Calculated properties

Q: What does DFT-HSE06 give for MnGeO2Br (space group P21/m)?
A: The calculated band gap is 1.54 eV.